Simulation summary

HSE06 gives Lu3AlO6 (space group #36) a V/N of 12.5 Å3/atom.
PBEsol predicts that Nb4Cd3 (space group #139) has a V/N of 18.9 Å3/atom.